DFT results

We ran r2SCAN+rVV10 on pyridine adsorbed on fluorinated anatase TiO2(001), with 4.7 terminal F per nm² (molecular adsorbate, areal density 0.78 nm⁻²) (remark: the real surface's reconstruction is left out) and found that its deformation energy of the surface is 0.71 eV, its deformation energy of the adsorbate is 0.03 eV, its interaction energy of the deformed adsorbate and surface is -2.20 eV and its nonlocal dispersion term of the adsorption energy is -0.36 eV.
When acetic acid adsorbed on TiN(111), with a full layer of F in the places of the next N (molecular adsorbate, areal density 1.08 nm⁻²) is calculated with r2SCAN+rVV10 (remark: an idealized termination), the deformation energy of the surface is 0.02 eV, the deformation energy of the adsorbate is 0.00 eV, the interaction energy of the deformed adsorbate and surface is -0.36 eV and the nonlocal dispersion term of the adsorption energy is -0.23 eV.